The reaction O-H* + Ni(dmap)2 → O-Ni(dmap)* + Hdmap (Ni(dmap)2 = bis(1-dimethylamino-2-propoxo)nickel) at a full inhibitor layer of (dimethylamino)trimethylsilane (bound by SiMe3(NMe2) + H* → SiC3H9* + C2H7N; 0.7 per nm²) on SiOCH model surface of methylated a-SiO2 (2.8 Si-CH3/nm², 1.4 OH/nm²) (A = 1.45 nm² per cell) was studied in rev-vdW-DF2//r2SCAN+rVV10 (remark: not checked against measurements; one patch of a glass that a learned potential made; the slab may have a lower form), where its reaction energy (from the separated reactants to the adsorbed products) equals 0.09 eV and its reaction energy (from the separated reactants to the separated products) equals 1.19 eV.